- LaSb on amorphous SiO2: r²SCAN (remark: a learned potential made the glass) gate electrode EWF 3.117 eV, work function of the separated electrode 2.623 eV, work of separation W_sep without relaxation 1.373 J/m²
- crystalline hafnium on a-HfO2: r²SCAN (remark: a learned potential made the glass; this method failed its lab check) gate electrode EWF 3.593 eV
- TiY on amorphous SiO2: r²SCAN (remark: a learned potential made the glass) gate electrode EWF 3.142 eV, work function of the separated electrode 2.807 eV
- crystalline Ir3Al on amorphous Al2O3 with 2 O/nm² between them: r²SCAN (remark: a learned potential made the glass; this method failed its lab check) gate electrode EWF 5.139 eV
- crystalline Nb3Al on amorphous ZrO2 with 7 O/nm² between them: r²SCAN (remark: a learned potential made the glass; this method failed its lab check) gate electrode EWF 3.708 eV
- crystalline tantalum carbide on a-Al2O3, with 2 O/nm² at the interface: r²SCAN (remark: a learned potential made the glass; this method failed its lab check) gate electrode EWF 4.727 eV
- crystalline Cu3Ru on amorphous Al2O3 with 2 O/nm² between them: r²SCAN (remark: a learned potential made the glass; this method failed its lab check) gate electrode EWF 5.330 eV
- crystalline TiWC2 on a-ZrO2: r²SCAN (remark: a learned potential made the glass; this method failed its lab check) gate electrode EWF 4.256 eV